[BEEF-vdW] rhombohedral Lu3S2 (R-3m): density of states within about 0.2 eV of the Fermi level = 0.702 states/eV per atom
[r2SCAN+rVV10] CsRbAgSb (P21/m): energy of formation = -0.49 eV per atom